compound & space group & case & method & result \\
\hline
VW4Ge3 & #140 & - & AM05 & calculated bandgap energy 0.00 eV \\
MnIr3O8 & #166 & uniaxial strain ε = -1% along [11-20] & rev-vdW-DF2 & mean transverse strain ε_trans 0.434 % \\